First-principles data

Formula; Space group; Theory; Result
CaAg4Al2; #139; r²SCAN; "silver 4d occupation number per atom 9.8; band center ε_4d − E_F of occupied Ag states -5.43 eV; aluminum 3p occupation number per atom 2.8; band center ε_3p − E_F of occupied Al states -3.38 eV"
ZnF2·4H2O; #29; HSE06; calculated VBM–CBM gap 7.13 eV
NaGeP; #160; r2SCAN+rVV10; "in-plane electron effective mass m*_ab 0.23 m_0; conduction-band effective mass along c 0.60 m_0"
Ag2Cr2AsS6; #12; r²SCAN; formation energy per atom -0.54 eV per atom
Ra2YbAmO6; #225; r²SCAN; local magnetic moment on Yb 0.92 μ_B
NiAs-type CoSe; #194; r²SCAN; "interband part of Im ε(ω) at a photon energy of 0.5 eV 26; interband part of Im ε(ω) at a photon energy of 0.75 eV 22; interband part of Im ε(ω) at a photon energy of 1 eV 13; interband part of Im ε(ω) at a photon energy of 1.25 eV 14; interband part of Im ε(ω) at a photon energy of 1.5 eV 14; interband part of Im ε(ω) at a photon energy of 2 eV 14"
Sr2In3Sn; #8; r²SCAN; "indium 5s occupation number per atom 1.3; band center ε_5s − E_F of occupied In states -5.64 eV; indium 5p occupation number per atom 2.4; band center ε_5p − E_F of occupied In states -2.57 eV; tin 5s occupation number per atom 1.5; band center ε_5s − E_F of occupied Sn states -7.42 eV"
Pt6Zn5Al; #71; r²SCAN; "mean atoms-in-molecules (AIM) basin volume for Pt 19.0 Å^3; mean atoms-in-molecules (AIM) basin volume for Zn 10.2 Å^3; mean atoms-in-molecules (AIM) basin volume for Al 4.8 Å^3"